{"compound": "rhodium", "space_group": "Fm-3m", "system": "B step edge (close-packed, triangular microfacet) on the (111) face, Rh atom coordinated by 7 atoms within 3.20 Å, non-reconstructed (331) vicinal with single-height steps separating terraces of width 5.4 Å", "method": "PBEsol", "displacement Δz from the ideal bulk site along the outward normal of the vicinal surface [Å]": -0.13, "mean bond-length relaxation (d − d_bulk)/d_bulk [%]": -2.0, "centroid of the occupied d-projected DOS with respect to EF [eV]": -2.34}
{"compound": "TiI4 adsorbed on bare Ir(111)", "system": "coverage 0.98 per nm², intact", "method": "r2SCAN+rVV10", "remark": "partly dissociated, with a bond stretched by over 18%; at best metastable, as a reacted form is lower in r2SCAN+rVV10", "E_def(surface) [eV]": 0.33, "distortion energy of the adsorbate, E_dist,ads [eV]": 3.72, "ΔE_int of the deformed adsorbate and slab [eV]": -8.54, "non-local dispersion part of the adsorption energy [eV]": -1.36, "change in zero-point energy upon adsorption [eV]": 0.00, "highest normal-mode wavenumber of the adsorbate in the harmonic approximation [cm⁻¹]": 291}